r2SCAN predicts that orthorhombic MgScTiCSn in Pmmm (+0.75% uniaxial strain along [010]) (remark: without LO-TO splitting) has a highest phonon wavenumber at q = 0 (without LO–TO splitting) of 583 cm⁻¹. r2SCAN predicts that Hf2MnAu in P4/mmm (on the lattice of Hf2MoAu) (remark: doubtful; without LO-TO splitting) has a highest phonon wavenumber at q = 0 (without LO–TO splitting) of 211 cm⁻¹.